Calculations on the (100) surface of InAl4As5 (P21) with r2SCAN+rVV10 yield a γ_surf of 0.9 J/m2.
With r²SCAN, we obtain for the (121) surface plane of orthorhombic PtSr2As2 (Immm) a γ_surf of 0.7 J/m2.
Calculations on the (110) surface plane of B2 InPd with PBEsol yield a γ_surf of 0.9 J/m2.
Calculations on the (0001) surface of Sr2CaTi3Pd6Sb6 (P-3m1) with r²SCAN yield a γ_surf of 0.8 J/m2.
With r²SCAN, we obtain for the (121) surface plane of orthorhombic CoTiB4 (Pbam) (treated as non-magnetic) a γ_surf of 2.4 J/m2.
Calculations on the (0001) surface of Ge3N4 (P31c) with r²SCAN yield a γ_surf of 2.1 J/m2.
With r2SCAN+U, we obtain for the (10-12) surface of AlHfMo3O8 (P63mc) (remark: may be polar) a γ_surf of 1.6 J/m2.
With r²SCAN, we obtain for the (10-2) surface of Rb2GaAlSn4 (P21) a γ_surf of 0.5 J/m2.
Calculations on the (10-14) surface plane of rhombohedral Sc2B2C (R-3m) with r²SCAN yield a γ_surf of 1.8 J/m2.
With r2SCAN+rVV10, we obtain for the (01-15) surface plane of rhombohedral Bi2AgTlSe4 (R-3m) a γ_surf of 0.5 J/m2.
With r²SCAN, we obtain for the (11-23) surface of KNaPbCd3O6 (P3112) a γ_surf of 0.7 J/m2.
Calculations on the (10-14) surface of ScZrGeTe (R3m) with r²SCAN yield a γ_surf of 0.7 J/m2.
Calculations on the (110) surface plane of cubic BiSc3N (Pm-3m) with r²SCAN yield a γ_surf of 1.1 J/m2.
Calculations on the (210) surface of La2TaNbO2N4 (Pmn21) with r²SCAN yield a γ_surf of 1.3 J/m2.
Calculations on the (20-23) surface of VMoN2 (P-6m2) with r²SCAN yield a γ_surf of 2.5 J/m2.
Calculations on the (001) surface plane of tetragonal SnHgAg2S4 (I-42m) with r2SCAN+rVV10 yield a γ_surf of 0.4 J/m2.